First-principles data

r²SCAN + dilute-defect thermodynamics with r²SCAN vibrations predicts that Al on Pd's site paired with interstitial Pd in PdAl (P213) (lowest such form found) (remark: not checked against measurements) has a log10 of the equilibrium defect concentration per lattice site at 400 °C in the stoichiometric crystal of -25.0, a base-10 logarithm of the equilibrium number of defects per lattice site at 400 °C in off-stoichiometric material with 0.2 at.% excess aluminum of -20.9 and a base-10 logarithm of the equilibrium number of defects per lattice site at 400 °C in off-stoichiometric material with 0.2 at.% excess palladium of -29.0.